We ran PBEsol on SnGeSe2 (C2/m, no. 12) and found that its E − E(C2/m ordering) is -5.943 meV atom⁻¹.